First-principles data

Q: What does r2SCAN+rVV10 shifted to the HSE06 gap give for Tl2SiSe3 (space group P-1)?
A: The refractive index at long wavelengths is 2.77, the electronic permittivity is 7.70, the refractive index at 589 nm is 3.14, the birefringence at long wavelengths is 0.230, the birefringence at 589 nm is 0.361 and the onset of direct absorption at 1 per μm is 2.40 eV.

Q: What does r2SCAN shifted to the HSE06 gap give for epsilon-Mg2(PO4)(OH)?
A: The refractive index at long wavelengths is 1.57, the electronic permittivity is 2.46, the refractive index at 589 nm is 1.58, the birefringence at long wavelengths is 0.015, the birefringence at 589 nm is 0.015 and the Abbe number is 85.
When Mg2(PO4)(OH) (holtedahlite, P31m) is measured, the refractive index is 1.599 (at 589 nm).